Calculated properties

orthorhombic AgBaPuSe3 (Cmcm, No. 63) by r2SCAN+rVV10 → electrons per atom (filled shells, Ag 4d) 9.7, band centre from the valence band top (filled shells, Ag 4d) -4.77 eV, electrons per atom (filled shells, Ba 5p) 6.0, band centre from the valence band top (filled shells, Ba 5p) -13.67 eV, electrons per atom (filled shells, Pu 6d) 2.2, electrons per atom (filled shells, Pu 5f) 5.4
triclinic C12H10CuN12 (P-1, No. 2) by r2SCAN+rVV10 → electrons per atom (filled shells, Cu 3d) 9.3, band centre from the valence band top (filled shells, Cu 3d) -2.19 eV, electrons per atom (filled shells, C 2p) 2.4, band centre from the valence band top (filled shells, C 2p) -5.38 eV, electrons per atom (filled shells, N 2p) 3.8, band centre from the valence band top (filled shells, N 2p) -4.23 eV
tetragonal MgMoTi2 (P4/mmm, No. 123) by DFT-r2SCAN → electrons per atom (filled shells, Ti 3d) 2.9, band centre from the Fermi level (filled shells, Ti 3d) -1.42 eV, electrons per atom (filled shells, Mo 4d) 5.6, band centre from the Fermi level (filled shells, Mo 4d) -1.88 eV
CaIrVO6 (C2/c) by DFT-r2SCAN → electrons per atom (filled shells, Ir 5d) 6.3, band centre from the valence band top (filled shells, Ir 5d) -4.40 eV, electrons per atom (filled shells, V 3d) 2.9, band centre from the valence band top (filled shells, V 3d) -4.17 eV, electrons per atom (filled shells, O 2p) 4.9, band centre from the valence band top (filled shells, O 2p) -3.44 eV
orthorhombic F3Fr (P212121, No. 19) by DFT-r2SCAN → electrons per atom (filled shells, F 2p) 5.3, band centre from the valence band top (filled shells, F 2p) -1.48 eV
cubic AlCrRuZr (F-43m, No. 216) by DFT-r2SCAN → electrons per atom (filled shells, Al 3p) 2.4, band centre from the valence band top (filled shells, Al 3p) -2.91 eV
Zr3CoAu (C2/m) by DFT-r2SCAN → electrons per atom (filled shells, Zr 4d) 3.1, band centre from the Fermi level (filled shells, Zr 4d) -1.84 eV, electrons per atom (filled shells, Co 3d) 7.9, band centre from the Fermi level (filled shells, Co 3d) -2.13 eV, electrons per atom (filled shells, Au 5d) 9.5, band centre from the Fermi level (filled shells, Au 5d) -5.25 eV
Fr2MnF6 (Fm-3m) by r2SCAN+U → electrons per atom (filled shells, Mn 3d) 4.6, band centre from the valence band top (filled shells, Mn 3d) -3.21 eV, electrons per atom (filled shells, F 2p) 5.6, band centre from the valence band top (filled shells, F 2p) -1.73 eV
cubic BaO6SrWZn (F-43m, No. 216) by DFT-r2SCAN → electrons per atom (filled shells, Ba 5p) 5.9, band centre from the valence band top (filled shells, Ba 5p) -10.23 eV, electrons per atom (filled shells, Zn 3d) 9.9, band centre from the valence band top (filled shells, Zn 3d) -4.08 eV, electrons per atom (filled shells, W 5d) 3.1, band centre from the valence band top (filled shells, W 5d) -4.21 eV
monoclinic In5La4Ni2 (P2/m, No. 10) by DFT-r2SCAN → electrons per atom (filled shells, La 5d) 2.3, band centre from the Fermi level (filled shells, La 5d) -2.01 eV, electrons per atom (filled shells, La 4f) 0.2, band centre from the Fermi level (filled shells, La 4f) -1.29 eV, electrons per atom (filled shells, Ni 3d) 8.9, band centre from the Fermi level (filled shells, Ni 3d) -1.80 eV
monoclinic BCdF10Ta (P21/c, No. 14) by DFT-r2SCAN → electrons per atom (filled shells, Cd 4d) 10, band centre from the valence band top (filled shells, Cd 4d) -4.14 eV, electrons per atom (filled shells, Ta 5d) 2.0, band centre from the valence band top (filled shells, Ta 5d) -2.85 eV, electrons per atom (filled shells, B 2p) 0.8, band centre from the valence band top (filled shells, B 2p) -4.19 eV
triclinic Be2F8PuTl (P-1, No. 2) by r2SCAN+U → electrons per atom (filled shells, Pu 5f) 5.2, band centre from the valence band top (filled shells, Pu 5f) -0.61 eV, electrons per atom (filled shells, F 2p) 5.6, band centre from the valence band top (filled shells, F 2p) -5.21 eV
monoclinic Fe2Pd2Rh (C2/m, No. 12) by DFT-r2SCAN → electrons per atom (filled shells, Fe 3d) 6.5, band centre from the Fermi level (filled shells, Fe 3d) -3.47 eV, electrons per atom (filled shells, Rh 4d) 8.4, band centre from the Fermi level (filled shells, Rh 4d) -2.53 eV, electrons per atom (filled shells, Pd 4d) 9.3, band centre from the Fermi level (filled shells, Pd 4d) -3.37 eV
YCu2ZnGa (Imm2) by DFT-r2SCAN → electrons per atom (filled shells, Ga 4s) 1.3, band centre from the Fermi level (filled shells, Ga 4s) -6.79 eV, electrons per atom (filled shells, Ga 4p) 3.0, band centre from the Fermi level (filled shells, Ga 4p) -2.68 eV
orthorhombic lead aluminate (PbAl2O4) (Ama2, No. 40) by DFT-r2SCAN → electrons per atom (filled shells, O 2p) 5.2, band centre from the valence band top (filled shells, O 2p) -2.18 eV
Ca2Rh2GeSi (P4mm) by DFT-r2SCAN → electrons per atom (filled shells, Rh 4d) 8.5, band centre from the Fermi level (filled shells, Rh 4d) -3.22 eV, electrons per atom (filled shells, Ge 4s) 1.5, band centre from the Fermi level (filled shells, Ge 4s) -9.22 eV, electrons per atom (filled shells, Ge 4p) 3.4, band centre from the Fermi level (filled shells, Ge 4p) -3.17 eV
monoclinic C20H15BrO3S (P21, No. 4) by r2SCAN+rVV10 → electrons per atom (filled shells, C 2p) 2.7, band centre from the valence band top (filled shells, C 2p) -5.06 eV, electrons per atom (filled shells, H 1s) 0.7, band centre from the valence band top (filled shells, H 1s) -5.72 eV, electrons per atom (filled shells, O 2p) 4.3, band centre from the valence band top (filled shells, O 2p) -4.30 eV
Ag2HfBr6 (R-3) by r2SCAN+rVV10 → electrons per atom (filled shells, Ag 4d) 9.9, band centre from the valence band top (filled shells, Ag 4d) -1.98 eV, electrons per atom (filled shells, Hf 5d) 2.5, electrons per atom (filled shells, Br 4p) 5.4, band centre from the valence band top (filled shells, Br 4p) -2.25 eV
Cu3InS4 (Pmn21) by DFT-r2SCAN → electrons per atom (filled shells, Cu 3d) 9.6, band centre from the Fermi level (filled shells, Cu 3d) -2.33 eV, electrons per atom (filled shells, In 5s) 1.0, band centre from the Fermi level (filled shells, In 5s) -6.68 eV, electrons per atom (filled shells, In 5p) 1.5, electrons per atom (filled shells, S 3p) 4.8
tetragonal CuGe2Te4 (P-42m, No. 111) by r2SCAN+rVV10 → electrons per atom (filled shells, Cu 3d) 9.8, band centre from the Fermi level (filled shells, Cu 3d) -2.96 eV, electrons per atom (filled shells, Ge 4s) 1.6, band centre from the Fermi level (filled shells, Ge 4s) -9.22 eV, electrons per atom (filled shells, Ge 4p) 2.4, electrons per atom (filled shells, Te 5s) 1.8
orthorhombic BiClF2 (Cmcm, No. 63) by r2SCAN+rVV10 → electrons per atom (filled shells, F 2p) 5.6, band centre from the valence band top (filled shells, F 2p) -3.05 eV
orthorhombic C4H14F5InN2 (Ibam, No. 72) by r2SCAN+rVV10 → electrons per atom (filled shells, In 5p) 0.5, band centre from the valence band top (filled shells, In 5p) -2.16 eV, electrons per atom (filled shells, C 2p) 3.1, band centre from the valence band top (filled shells, C 2p) -2.94 eV, electrons per atom (filled shells, F 2p) 5.7, band centre from the valence band top (filled shells, F 2p) -1.05 eV
monoclinic CH4N5Cl (Cc, No. 9) by r2SCAN+rVV10 → electrons per atom (filled shells, Cl 3p) 5.7, band centre from the valence band top (filled shells, Cl 3p) -0.35 eV
orthorhombic AuKRbSb (Ama2, No. 40) by r2SCAN+rVV10 → electrons per atom (filled shells, Sb 5s) 1.7, band centre from the valence band top (filled shells, Sb 5s) -8.45 eV, electrons per atom (filled shells, Sb 5p) 4.4, band centre from the valence band top (filled shells, Sb 5p) -1.37 eV